DFT results

Calculations on a Gd-on-Ge substitution in hexagonal GeO$_2$ with DFT-HSE06 (remark: the host's gap may be too narrow; not checked against measurements; 4f levels left out) yield a transition level above valence band (+2/+1) of 1.78 eV, a transition level below conduction band (+2/+1) of 3.81 eV, a transition level above valence band (+1/-1) of 2.00 eV and a transition level below conduction band (+1/-1) of 3.59 eV.